DFT results

(2×2)-O/Ru(0001) (0.25 ML, hcp hollow), S atom (bonded to 2 O, and to 2 Ru of the surface) of intact adsorbed SO2, surface concentration Γ = 0.99 nm⁻² by r2SCAN+rVV10 → smallest bonded S–O distance 1.45 Å, max. S-O bond distance 1.54 Å, sulfur–ruthenium bond distance to the surface 2.28 Å, height above the topmost non-hydrogen atom of the adsorbate-free surface 0.7 Å
bare NiSi(010), in the setting Pnma, whose b is the shortest axis, S atom (bonded to 2 O, and to Ni of the surface) of intact adsorbed SO2, coverage 0.89 per nm² by r2SCAN+rVV10 (remark: the thin slab distorts; the surface is metastable, as it has a lower form) → smallest bonded S–O distance 1.62 Å, max. S-O bond distance 1.63 Å, sulfur–nickel bond distance to the surface 2.30 Å, height above the topmost non-hydrogen atom of the adsorbate-free surface 1.8 Å